Computed values

r2SCAN+rVV10 on r2SCAN geometries predicts that one impact of a neutral 75 eV Ar atom on bare Mo(110) (incident along the normal, on a line that passes 0.87 Å from Mo at the top and 0.84 Å from Mo 2.1 Å below the top, slab at 0 K) (remark: not checked against measurements; not converged with the k-mesh; one trajectory, not a mean) has a net impact-induced energy change after slab relaxation, counting departed species at rest and taking the unimpacted slab plus free projectile as zero of 8.58 eV.

ωB97M-V/SMD//B3LYP-D4 gives the aqueous cleavage of the Ta-O bond of TaO(OH)2-OTaO(OH)2 (a cluster model of Ta2O5) by HO2⁻ (keeping its O-O bond) (3 further explicit waters, etchant at 1 mol/L, a path on which the metal first binds the new group) (remark: this method missed its lab check; in ωB97M-V/SMD it lies below a neighboring minimum, so is no barrier from that side; includes the metal's uptake of water; the metal may hold too few waters; forms with a further bridge, which can be much lower, were left out) a G_rel of the 3rd TS (H transfer, T = 25 °C, zero at separated reactants) of -158.6 kJ mol⁻¹.

PBEsol ΔSCF on r2SCAN+rVV10 geometries predicts that a surface Hf atom (bonded to 5 O and F, and to Cl of the adsorbate; 3.4 Å below the adsorbate-free surface's top heavy atom) beside intact adsorbed TaCl5 on amorphous HfO2 with 6.7 F per nm² (coverage 0.84 per nm²) (remark: its lab check passed, but had no case like this; one small patch, and a learned potential made the glass; the surface is metastable, as it has a lower form; its calibration, in a metal, may not carry over; less sure for a transition metal in a compound) has a Hf 4f7/2 core-level binding energy (CLBE, from the surface's pre-adsorption vacuum level, aligned to one measured peak) of 22.05 eV.

r2SCAN on HSE06 geometries gives the C_{N}-Ga_{Al} associate in 2H-AlN (charge 0, spin 1/2, about C1 symmetry, nucleus: N with 4 Al at 1.89 to 1.92 Å, 3.01 Å from the atom with the most spin) a ¹⁴N quadrupole coupling constant e²qQ/h of 0.34 MHz and a net spin within the atom's Voronoi cell of 0.062 electrons.

PBEsol on r2SCAN geometries predicts that vacancy-mediated migration of Cu in RhAl (space group Pm3̄m) (substitutional on the Rh site, paired with V_Rh) (remark: not checked against measurements; an upper bound; activation energies built on it missed their lab check) has an activation energy for migration in three dimensions of 3.46 eV and a highest saddle-point energy for solute jumps, relative to the most stable solute–vacancy pair of 2.37 eV.

DD-r2SCAN + one-dimensional multiphonon theory with HSE06 coupling gives Ni on Mg's site in MgO (space group Fm-3m) (net spin 1 μB at charge +1 and 2 μB at charge 0) (remark: the carrier changes its orbital on the way; from an extrapolated curve; other routes probably dominate; such values missed their lab check badly, and real capture can be far faster) a direct non-radiative multiphonon capture cross-section for holes at room temperature, defect initially in charge state 0 of 8.6e-19 cm².

optB88-vdW//rev-vdW-DF2 gives Co(CO)₃(NO)* dissociation to Co(CO)₂(NO)* and CO* on the Si-terminated CoSi₂(111) surface at a precoverage of 8.1 H nm⁻² (lateral cell area: 1.12 nm²) (remark: the same calculation in rev-vdW-DF2 missed its lab check on clean surfaces' barriers; counts from the reactant's rearranged layer; the top may be too high, as its layer is in a higher form than the reactant's; the clean surface's value is doubtful) a change in transition-state energy from the clean surface, with both energies relative to the gas of 0.09 eV.

r2SCAN ΔSCF on r2SCAN+rVV10 geometries predicts that a surface O atom (bonded to H and 2 Al, and to Al of the adsorbate; 0.1 Å above the adsorbate-free surface's top heavy atom) beside the adsorbed product of the step O-H* + O-AlEt2* → (O)2AlEt* + C2H6 (earlier: AlEt3 monomer binds at O-H and loses Et as C2H6) on hydroxylated α-Al₂O₃(0001) slab carrying 15.3 bridging OH groups per square nanometer of surface (adsorbed at an areal density of 0.73/nm²) (remark: its lab check passed, but had no case like this; the product may have lower forms) has an O 1s core-level binding energy (CLBE, from the surface's pre-adsorption vacuum level, aligned to one measured peak) of 537.21 eV, an O 1s BE shift from the substrate signal of 2.97 eV, an initial-state term of ΔE_B(O 1s) relative to the substrate line of 2.20 eV and a final-state term of ΔE_B(O 1s) relative to the substrate peak of 0.77 eV.